First-principles data

Within DFT (LDA), CdZn2HgSe3Te (Cm) (remark: doubtful: it includes the strain energy of another functional's geometry) is found to have a mixing enthalpy with respect to Cm CdZn3Se3Te and Cm CdHg3Se3Te of 0.974 meV per atom.